hydroxylated m-HfO2(-111) (terminal OH 2.3 nm⁻², bridging OH 2.3 nm⁻²), one impact of a neutral 25 eV Ar atom, incident along the normal, aimed at a point 0.1 Å from the highest Hf atom, on a line that passes 1.78 Å from O 0.7 Å below the top and 0.10 Å from Hf 1.7 Å below the top, slab at 0 K, at the moment of the greatest force on the projectile by r²SCAN+rVV10 on r²SCAN geometries (remark: not checked against measurements; one trajectory, not a mean) → potential energy referenced to the undisturbed surface and a distant projectile 20.16 eV
the aqueous cleavage of the Ge-Si bond of GeH2F-SiH3 (a cluster model of SiGe) by F⁻, 3 further explicit waters, etchant at 1 mol/L, direct path with no adduct by LC-ωPBE-D3(BJ)/SMD//B3LYP-D4 (remark: this method missed its lab check; the change with temperature is unreliable; ωB97M-V's barriers for Ge and SiGe are far above those from measured etch rates) → log10 of the Eyring rate constant per bond (s⁻¹) at 80 °C and 1 M etchant -12.8
hydroxylated α-Al2O3(0001) (15.3 bridging OH/nm²), C atom (bonded to 2 H, O and C; one of 5 alike) of intact adsorbed Ta(OEt)5, coverage 0.73 per nm² by r²SCAN+rVV10 → r(C-H) 1.10 Å, r(C-O) 1.42 Å, r(C-C) 1.52 Å, height above the topmost non-hydrogen atom of the adsorbate-free surface 3.0 Å
w-aluminum nitride, S-on-N substitution complexed with a S-on-N substitution, charge -1, spin 1/2, about Cs symmetry, nucleus: Al with 4 N at 1.89 to 1.91 Å, 2.64 Å from the atom with the most spin, mean of 2 alike by PBEsol on HSE06 geometries (remark: the isotropic part lacks core polarization) → a_iso(²⁷Al) 13.9 MHz, ²⁷Al anisotropic hyperfine constant b (A∥ = a + 2b) 7.89 MHz
monoclinic zirconia (P21/c), Ga-on-Zr substitution complexed with the O vacancy, charge -2, spin 1/2, on the O site with 3 Zr at a mean 2.09 Å, about C1 symmetry, nucleus: Zr with 6 O at 2.11 to 2.26 Å, with the most spin by DD-PBE0 on HSE06 geometries (remark: hardly checked against measurements for such a metal; the orbital term is left out, and may be large; the isotropic part lacks core polarization) → b(⁹¹Zr) (axial hf coupling, A∥ = a + 2b) 12.4 MHz
wurtzite gallium nitride, Cd-on-Ga substitution complexed with an interstitial Li atom, charge +1, spin 1/2, about Cs symmetry, nucleus: Ga with 4 N at 1.92 to 2.00 Å and 1 Li at 2.41 Å, 5.25 Å from the atom with the most spin, mean of 2 alike by r²SCAN on HSE06 geometries → CQ(⁶⁹Ga) 16.4 MHz, atomic spin population (Voronoi partitioning) 0.001 electrons
IGZO (P2/m), N-on-O substitution complexed with Zn on the Ga site, with its cations ordered, on the O site with 2 Ga + 2 Zn neighbours at a mean 2.03 Å, net spin 1 μB at charge -1 and 0 μB at charge -2 by HISS (remark: the pair isn't bound at some charges; such values missed their lab check) → vertical defect-to-conduction-band transition energy, initial charge -2 2.03 eV, vertical emission energy for recombination of a valence band hole with the defect in charge state -2 2.02 eV
Si2N2O/Si(001), added F atom (bonded to 1 Si at 1.57 Å; 3.0 Å into the amorphous Si2N2O from the interface) at a Si dangling bond (backed by two N and one O) with added F (charge 0; 3.2 Å into the amorphous Si2N2O from the interface) in a stack by r²SCAN ΔSCF on HSE06 geometries (remark: atoms' shifts narrowly missed their lab check; one small model of the interface) → Si-VBM-referenced F 1s binding energy Eb with single-line calibration to experiment 686.24 eV